First-principles data

pristine Rh(111), butanethiol adsorbed, lateral cell area: 0.99 nm²
functional: r²SCAN+rVV10
remark: r2SCAN+rVV10's magnetism here may be an artefact
shortest distance from the molecule's S to the surface's Rh: 2.24 Å
net Bader charge of the adsorbed molecule: 0.11 e